{"compound": "Mo (110), bare", "system": "reaction MoOCl4 → MoOCl3* + Cl* at a full inhibitor layer of ethanol (bound by EtOH → C2H5O* + ½ H2; 5.9 per nm²), less one molecule per cell,, 1.54 nm² supercell, gas pressure 10 Pa", "method": "transition-state theory on r2SCAN+rVV10", "remark": "not checked against measurements; an upper limit; the inhibitors move aside, over an unknown barrier; the reference layer relaxed to a lower form; with estimated vibrations", "base-10 logarithm of the reactive sticking coefficient, 400 °C": 0.0}
{"compound": "gas-phase reaction MoO2Br2 + SiH(OSiH3)3 → MoO2(Si(OSiH3)3)Br + HBr", "system": "second reactant: a molecular model of a hydride; surface modeled: silica", "method": "transition-state theory with Eckart tunneling on ωB97M-V//ωB97X-D3(BJ)", "remark": "not checked against measurements; another of the model's groups binds in the highest saddle, which may lie too low", "log10 P_rxn (per collision, T = 100 °C, high-pressure limit)": -29.0, "log10 P_rxn (per collision, T = 200 °C, high-pressure limit)": -24.3, "log10 P_rxn (per collision, T = 300 °C, high-pressure limit)": -21.2, "log10 P_rxn (per collision, T = 400 °C, high-pressure limit)": -19.0}
{"compound": "bimolecular gas-phase exchange Co(CH2CHCH2)(CO)3 + Zn(C2H5)2 → Co(C2H5)(CO)3 + Zn(CH2CHCH2)(C2H5)", "method": "transition-state theory with Eckart tunneling on ωB97M-V//ωB97X-D3(BJ)", "remark": "not checked against measurements", "log10 P_rxn (per collision, T = 100 °C, high-pressure limit)": -14.0, "log10 P_rxn (per collision, T = 200 °C, high-pressure limit)": -12.5, "log10 P_rxn (per collision, T = 300 °C, high-pressure limit)": -11.5, "log10 P_rxn (per collision, T = 400 °C, high-pressure limit)": -10.8}
{"compound": "the gas-phase protolysis SiF4 + N2H4 → SiF3NHNH2 + HF", "method": "transition-state theory with Eckart tunneling on ωB97M-V//ωB97X-D3(BJ)", "remark": "this method missed its lab check on rates", "log10 P_rxn (per collision, T = 100 °C, high-pressure limit)": -18.4, "log10 P_rxn (per collision, T = 200 °C, high-pressure limit)": -15.5, "log10 P_rxn (per collision, T = 300 °C, high-pressure limit)": -13.5, "log10 P_rxn (per collision, T = 400 °C, high-pressure limit)": -12.1}
{"compound": "gas-phase reaction Si(CH3)3(OCH3) + Si(OCH3)(OSiH3)3 → Si(CH3)3(OSi(OSiH3)3) + CH3OCH3", "system": "second reactant: a molecular model of a methoxy group; surface modeled: silica", "method": "transition-state theory with Eckart tunneling on ωB97M-V//ωB97X-D3(BJ)", "remark": "not checked against measurements", "log10 P_rxn (per collision, T = 100 °C, high-pressure limit)": -50.0, "log10 P_rxn (per collision, T = 200 °C, high-pressure limit)": -41.2, "log10 P_rxn (per collision, T = 300 °C, high-pressure limit)": -35.4, "log10 P_rxn (per collision, T = 400 °C, high-pressure limit)": -31.3}
{"compound": "the gas-phase silylation TiF4 + SiH4 → Ti(SiH3)F3 + HF", "method": "transition-state theory with Eckart tunneling on ωB97M-V//ωB97X-D3(BJ)", "remark": "not checked against measurements", "log10 P_rxn (per collision, T = 100 °C, high-pressure limit)": -32.7, "log10 P_rxn (per collision, T = 200 °C, high-pressure limit)": -26.4, "log10 P_rxn (per collision, T = 300 °C, high-pressure limit)": -22.3, "log10 P_rxn (per collision, T = 400 °C, high-pressure limit)": -19.3}
{"compound": "gas-phase ligand exchange Ir(acac)(CO)2 + Al(C2H5)3 → Ir(C2H5)(CO)2 + Al(C2H5)2(acac)", "system": "acac: acetylacetonate", "method": "transition-state theory with Eckart tunneling on ωB97M-V//ωB97X-D3(BJ)", "remark": "not checked against measurements; overstated, as the saddle lies below the reactants", "log10 P_rxn (per collision, T = 100 °C, high-pressure limit)": -5.2, "log10 P_rxn (per collision, T = 200 °C, high-pressure limit)": -5.6, "log10 P_rxn (per collision, T = 300 °C, high-pressure limit)": -5.9, "log10 P_rxn (per collision, T = 400 °C, high-pressure limit)": -6.0}
{"compound": "Cu (111), bare", "system": "reaction C5HF6O2* + H2O → Hhfac + OH* at a full inhibitor layer of hexafluoroacetylacetone (enol) (bound by Hhfac → C5HO2F6* + ½ H2; 2.7 per nm²), 1.48 nm² supercell, gas pressure 10 Pa", "method": "transition-state theory on rev-vdW-DF2//r2SCAN+rVV10", "remark": "r2SCAN+rVV10 missed its lab check on layers' densities and losses", "base-10 logarithm of the reactive sticking coefficient, 250 °C": -10.0}
{"compound": "gas-phase abstraction Ir(acac)(cod) + H → Ir(cyclo[CH2CH2CHCHCH2CHCHCH])(acac) + H2", "system": "acac: acetylacetonate, cod: 1,5-cyclooctadiene", "method": "transition-state theory with Eckart tunneling on ωB97M-V//ωB97X-D3(BJ)", "remark": "not checked against measurements", "log10 P_rxn (per collision, T = 100 °C, high-pressure limit)": -4.4, "log10 P_rxn (per collision, T = 200 °C, high-pressure limit)": -3.9, "log10 P_rxn (per collision, T = 300 °C, high-pressure limit)": -3.6, "log10 P_rxn (per collision, T = 400 °C, high-pressure limit)": -3.3}
{"compound": "disordered RuO2 layer on Ru(0001), with 3.8 OH per nm² (a model of ruthenium's native oxide)", "system": "reaction Ru(tmm)(CO)3 → Ru(tmm)(CO)2* + CO (Ru(tmm)(CO)3 = tricarbonyl(trimethylenemethane)ruthenium), 1.57 nm² cell, gas at 10 Pa", "method": "transition-state theory on r2SCAN+rVV10", "remark": "this method missed its lab check on sticking probabilities; one patch of a glass that a learned potential made; other bonds change too; with estimated vibrations", "base-10 logarithm of the reactive sticking coefficient, 250 °C": -8.7}
{"compound": "the gas-phase abstraction HfF4 + SiH3 → HfF3 + SiH3F", "method": "transition-state theory with Eckart tunneling on ωB97M-V//ωB97X-D3(BJ)", "remark": "not checked against measurements; strong spin-orbit coupling is left out", "log10 P_rxn (per collision, T = 100 °C, high-pressure limit)": -9.2, "log10 P_rxn (per collision, T = 200 °C, high-pressure limit)": -8.0, "log10 P_rxn (per collision, T = 300 °C, high-pressure limit)": -7.2, "log10 P_rxn (per collision, T = 400 °C, high-pressure limit)": -6.6}
{"compound": "the gas-phase reaction HfCpCl3 + Si(CH3)(OSiH3)3 → Hf(CH3)CpCl2 + SiCl(OSiH3)3", "system": "second reactant: a molecular model of a methyl; surface modeled: a low-k organosilicate", "method": "transition-state theory with Eckart tunneling on ωB97M-V//ωB97X-D3(BJ)", "remark": "not checked against measurements; another of the model's groups binds in the highest saddle, which may lie too low", "log10 P_rxn (per collision, T = 100 °C, high-pressure limit)": -30.1, "log10 P_rxn (per collision, T = 200 °C, high-pressure limit)": -25.6, "log10 P_rxn (per collision, T = 300 °C, high-pressure limit)": -22.6, "log10 P_rxn (per collision, T = 400 °C, high-pressure limit)": -20.5}
{"compound": "a-TiO2 (4.1 OH/nm²)", "system": "reaction O-H* + Hf(OiPr)4 → O-Hf(OiPr)3* + iPrOH (Hf(OiPr)4 = tetraisopropoxohafnium), 1.46 nm² supercell, gas pressure 10 Pa", "method": "transition-state theory on optB88-vdW//r2SCAN+rVV10", "remark": "r2SCAN+rVV10 missed its lab check on sticking probabilities; no saddle was found; one patch of a glass that a learned potential made; the path is probably at a poor site", "base-10 logarithm of the reactive sticking coefficient, 250 °C": 0.0}
{"compound": "bare TiSi2 (C54) (001)", "system": "reaction Ru(tmm)(CO)3 → Ru(CO)3* + tmm* (Ru(tmm)(CO)3 = tricarbonyl(trimethylenemethane)ruthenium) at a full inhibitor layer of bis(dimethylamino)dimethylsilane (bound by SiMe2(NMe2)2 → SiC4H12N* + C2H6N*; 1.3 per nm²), less one molecule per cell,, 1.57 nm² supercell, gas pressure 10 Pa", "method": "transition-state theory on optB88-vdW//r2SCAN+rVV10", "remark": "not checked against measurements; an upper limit; the slab has a lower form; with estimated vibrations", "base-10 logarithm of the reactive sticking coefficient, 250 °C": 0.0}
{"compound": "gas-phase formation of Ga(NH2NH)(CH3)2 and CH4 from Ga(CH3)3 and N2H4 by protonolysis", "method": "transition-state theory with Eckart tunneling on ωB97M-V//ωB97X-D3(BJ)", "remark": "this method missed its lab check on rates", "log10 P_rxn (per collision, T = 100 °C, high-pressure limit)": -13.3, "log10 P_rxn (per collision, T = 200 °C, high-pressure limit)": -11.6, "log10 P_rxn (per collision, T = 300 °C, high-pressure limit)": -10.4, "log10 P_rxn (per collision, T = 400 °C, high-pressure limit)": -9.5}
{"compound": "SiCl(CH3)3 + SiH3N(CH3)2 → Si(CH3)3(N(CH3)2) + SiH3Cl ligand-transfer reaction in the gas phase", "method": "transition-state theory with Eckart tunneling on ωB97M-V//ωB97X-D3(BJ)", "remark": "not checked against measurements", "log10 P_rxn (per collision, T = 100 °C, high-pressure limit)": -23.2, "log10 P_rxn (per collision, T = 200 °C, high-pressure limit)": -19.8, "log10 P_rxn (per collision, T = 300 °C, high-pressure limit)": -17.6, "log10 P_rxn (per collision, T = 400 °C, high-pressure limit)": -16.0}
{"compound": "gas-phase formation of BCl2NHN(CH3)2 and HCl from BCl3 and (CH3)2NNH2 by protonolysis", "method": "transition-state theory with Eckart tunneling on ωB97M-V//ωB97X-D3(BJ)", "remark": "this method missed its lab check on rates", "log10 P_rxn (per collision, T = 100 °C, high-pressure limit)": -6.9, "log10 P_rxn (per collision, T = 200 °C, high-pressure limit)": -6.7, "log10 P_rxn (per collision, T = 300 °C, high-pressure limit)": -6.5, "log10 P_rxn (per collision, T = 400 °C, high-pressure limit)": -6.3}
{"compound": "W native oxide, modeled as a-WO3 with 4.1 OH/nm²", "system": "reaction O-H* + Ru(EtCp)2 → O-Ru(EtCp)* + EtCpH (Ru(EtCp)2 = bis(ethylcyclopentadienyl)ruthenium) at a full inhibitor layer of (dimethylamino)trimethylsilane (bound by SiMe3(NMe2) + H* → SiC3H9* + C2H7N; 2.7 per nm²), less one molecule per cell,, 1.46 nm² supercell, gas pressure 10 Pa", "method": "transition-state theory on rev-vdW-DF2//r2SCAN+rVV10", "remark": "not checked against measurements; no saddle was found; one patch of a glass that a learned potential made; the products lie above the transition state; with estimated vibrations", "base-10 logarithm of the reactive sticking coefficient, 250 °C": -26.0}
{"compound": "amorphous MoO3 with 4.1 OH per nm² (a model of molybdenum's native oxide)", "system": "reaction O-H* + Hf(NMe2)4 → O-Hf(NMe2)3* + HNMe2 (Hf(NMe2)4 = tetrakis(dimethylamido)hafnium), 1.46 nm² cell, gas at 10 Pa", "method": "transition-state theory on r2SCAN+rVV10", "remark": "this method missed its lab check on sticking probabilities; an upper limit; no saddle was found; one patch of a glass that a learned potential made; the path was followed in a higher electronic state", "base-10 logarithm of the reactive sticking coefficient, 250 °C": 0.0}
{"compound": "vapor-phase abstraction reaction of InCl3 with hydrogen atoms producing InCl2 and HCl", "method": "transition-state theory with Eckart tunneling on ωB97M-V//ωB97X-D3(BJ)", "remark": "overstated, as the saddle lies below the reactants", "log10 P_rxn (per collision, T = 100 °C, high-pressure limit)": -2.5, "log10 P_rxn (per collision, T = 200 °C, high-pressure limit)": -2.4, "log10 P_rxn (per collision, T = 300 °C, high-pressure limit)": -2.3, "log10 P_rxn (per collision, T = 400 °C, high-pressure limit)": -2.2}
{"compound": "bare TiN(100)", "system": "reaction [C4H9S]* + W(CO)6 → [C4H9S]W(CO)5* + CO at a full inhibitor layer of butanethiol (bound by BuSH → C4H9S* + ½ H2; 5.6 per nm²), less one molecule per cell,, 1.78 nm² cell, gas at 10 Pa", "method": "transition-state theory on rev-vdW-DF2//r2SCAN+rVV10", "remark": "not checked against measurements; a higher saddle may lie on the way; an unconfirmed saddle; the reference layer relaxed to a lower form; with estimated vibrations", "base-10 logarithm of the reactive sticking coefficient, 250 °C": -33.7}
{"compound": "gas-phase formation of SiHCl2I and H2 from SiH2Cl2 and HI by protonolysis", "method": "transition-state theory with Eckart tunneling on ωB97M-V//ωB97X-D3(BJ)", "remark": "this method missed its lab check on rates", "log10 P_rxn (per collision, T = 100 °C, high-pressure limit)": -26.3, "log10 P_rxn (per collision, T = 200 °C, high-pressure limit)": -21.4, "log10 P_rxn (per collision, T = 300 °C, high-pressure limit)": -18.3, "log10 P_rxn (per collision, T = 400 °C, high-pressure limit)": -16.0}
{"compound": "W (110), bare", "system": "reaction Mo(MeCp)(CO)2(NO) → O* + C8H7MoNO2* (Mo(MeCp)(CO)2(NO) = dicarbonyl(methylcyclopentadienyl)(nitrosyl)molybdenum) at a full inhibitor layer of butanethiol (bound by BuSH → C4H9* + S* + ½ H2; 2.7 per nm²), less one molecule per cell,, 1.48 nm² supercell, gas pressure 10 Pa", "method": "transition-state theory on r2SCAN+rVV10", "remark": "not checked against measurements; an upper limit; with estimated vibrations", "base-10 logarithm of the reactive sticking coefficient, 250 °C": 0.0}
{"compound": "a-Ta2O5 (4.7 OH/nm²)", "system": "reaction [C4H9S]* + MoCl5 → Cl* + [C4H9S]MoCl4 at a full inhibitor layer of butanethiol (bound by BuSH + OH* → C4H9S* + H2O; 3.1 per nm²), 1.27 nm² supercell, gas pressure 10 Pa", "method": "transition-state theory on HSE06-D3(BJ)//r2SCAN+rVV10", "remark": "not checked against measurements; a higher saddle may lie on the way; from a constrained structure, not a true saddle; one patch of a glass that a learned potential made; other bonds change too; the products lie above the transition state; the slab has a lower form; with estimated vibrations", "base-10 logarithm of the reactive sticking coefficient, 400 °C": 0.0}
{"compound": "the gas-phase protolysis HfI4 + CH3OH → Hf(CH3O)I3 + HI", "method": "transition-state theory with Eckart tunneling on ωB97M-V//ωB97X-D3(BJ)", "remark": "this method missed its lab check on rates", "log10 P_rxn (per collision, T = 100 °C, high-pressure limit)": -4.8, "log10 P_rxn (per collision, T = 200 °C, high-pressure limit)": -4.7, "log10 P_rxn (per collision, T = 300 °C, high-pressure limit)": -4.7, "log10 P_rxn (per collision, T = 400 °C, high-pressure limit)": -4.6}
{"compound": "a-Si3N4 slab terminated by NH2 (4.3 nm⁻²) and NH (4.3 nm⁻²)", "system": "reaction [C5H7O2]* + Ru(cymene)(chd) → [C5H7O2]Ru(cymene)* + chd (Ru(cymene)(chd) = (1,3-cyclohexadiene)(p-cymene)ruthenium) at a full inhibitor layer of acetylacetone (enol) (bound by Hacac + NH2* → C5H7O2* + NH3; 3.4 per nm²), 1.16 nm² supercell, gas pressure 10 Pa", "method": "transition-state theory on optB88-vdW//r2SCAN+rVV10", "remark": "not checked against measurements; its edge-sharing tetrahedra may be unusually reactive; no saddle was found; one patch of a glass that a learned potential made; the products lie above the transition state; the slab has a lower form; with estimated vibrations", "base-10 logarithm of the reactive sticking coefficient, 250 °C": -21.9}
{"compound": "gas-phase reaction Hf(CH3O)(MeCp)2(CH3) + Si(OH)(NH2)3 → Hf(OSi(NH2)3)(CH3O)(MeCp)(CH3) + MeCpH", "system": "second reactant: a molecular model of a silanol on nitride; surface modeled: silicon nitride; MeCpH: 1-methylcyclopentadiene", "method": "transition-state theory with Eckart tunneling on ωB97M-V//ωB97X-D3(BJ)", "remark": "not checked against measurements", "log10 P_rxn (per collision, T = 100 °C, high-pressure limit)": -13.3, "log10 P_rxn (per collision, T = 200 °C, high-pressure limit)": -12.2, "log10 P_rxn (per collision, T = 300 °C, high-pressure limit)": -11.4, "log10 P_rxn (per collision, T = 400 °C, high-pressure limit)": -10.8}
{"compound": "reaction MoCl5(g) + SiH3N(CH3)2(g) → Mo(N(CH3)2)Cl4(g) + SiH3Cl(g) (ligand exchange)", "method": "transition-state theory with Eckart tunneling on ωB97M-V//ωB97X-D3(BJ)", "remark": "not checked against measurements; overstated, as the saddle lies below the reactants", "log10 P_rxn (per collision, T = 100 °C, high-pressure limit)": -8.4, "log10 P_rxn (per collision, T = 200 °C, high-pressure limit)": -8.2, "log10 P_rxn (per collision, T = 300 °C, high-pressure limit)": -8.0, "log10 P_rxn (per collision, T = 400 °C, high-pressure limit)": -7.9}
{"compound": "Cu2O(100) with 5.6×10¹⁴ cm⁻² bridging OH (copper native oxide model)", "system": "reaction Mo(C6H6)2 → Mo(C6H6)* + C6H6, 1.43 nm² supercell, gas pressure 10 Pa", "method": "transition-state theory on optB88-vdW//r2SCAN+rVV10", "remark": "r2SCAN+rVV10 missed its lab check on sticking probabilities; a higher saddle may lie on the way; a lower path may exist; a structure isn't fully relaxed; an unconfirmed saddle; its electronic state is in doubt; with estimated vibrations", "base-10 logarithm of the reactive sticking coefficient, 250 °C": -9.8}
{"compound": "Ru (0001), bare", "system": "reaction Mo(PhEt)2 → C16H19Mo* + H* (by C-H scission; Mo(PhEt)2 = bis(ethylbenzene)molybdenum), 1.01 nm² supercell, gas pressure 10 Pa", "method": "transition-state theory on r2SCAN+rVV10", "remark": "this method missed its lab check on sticking probabilities; a structure isn't fully relaxed; crowded by its periodic images", "base-10 logarithm of the reactive sticking coefficient, 250 °C": 0.0}
{"compound": "gas-phase formation of Ti(NH2NH)Br3 and HBr from TiBr4 and N2H4 by protonolysis", "method": "transition-state theory with Eckart tunneling on ωB97M-V//ωB97X-D3(BJ)", "remark": "this method missed its lab check on rates; one step's saddle wasn't found in DFT", "log10 P_rxn (per collision, T = 100 °C, high-pressure limit)": -3.5, "log10 P_rxn (per collision, T = 200 °C, high-pressure limit)": -3.8, "log10 P_rxn (per collision, T = 300 °C, high-pressure limit)": -3.9, "log10 P_rxn (per collision, T = 400 °C, high-pressure limit)": -4.0}
{"compound": "gas-phase protolysis Ru(C2H5)Cp(CO)2 + HCOOH → Ru(C2H5)(HCOO)(CO)2 + CpH", "method": "transition-state theory with Eckart tunneling on ωB97M-V//ωB97X-D3(BJ) (ωB97X-V for some structures)", "remark": "this method missed its lab check on rates", "log10 P_rxn (per collision, T = 100 °C, high-pressure limit)": -25.1, "log10 P_rxn (per collision, T = 200 °C, high-pressure limit)": -21.1, "log10 P_rxn (per collision, T = 300 °C, high-pressure limit)": -18.5, "log10 P_rxn (per collision, T = 400 °C, high-pressure limit)": -16.6}